Calculations on the (100) surface of InGaTe5 (I-4) (4.0 Å film) with GGA-PBE yield an E_vac − E_VBM of 4.36 eV.
Calculations on a sheet of Sn2GeSe6 (P-31m) (2 layers) with PBEsol+D3 yield an E_vac − E_VBM of 5.66 eV.
Calculations on a sheet of SnCdSSe (R3m) (2 layers) with rev-vdW-DF2 (remark: doubtful) yield an E_vac − E_VBM of 5.40 eV.
With GGA-PBE, we obtain for zinc-blende Si0.5Ge0.5(110) (H-terminated 11.9 Å slab) an E_vac − E_VBM of 4.49 eV.
With GGA-PBEsol, we obtain for fluorite-type SrF2(111) (16.6 Å slab) an E_vac − E_VBM of 7.75 eV. Experiment gives SrF2 (Fm-3m) an ionisation energy of 10.96 eV (printed as work function, counted from valence band top).
With GGA-PBE, we obtain for trigonal ordered Sc0.5In0.5N(11-20) (P3m1) (3.5 Å slab) an E_vac − E_VBM of 4.49 eV.
With PBE+D3, we obtain for the (100) surface of Ga2AlP3 (I-4m2) (7.7 Å film) an E_vac − E_VBM of 5.52 eV.
With r²SCAN, we obtain for the (10-10) surface of wurtzite GaAs (P63mc) (14.0 Å film) an E_vac − E_VBM of 5.10 eV. As measured, GaAs (F-43m) has an ionisation energy of 5.5 eV (sum of gap and electron affinity).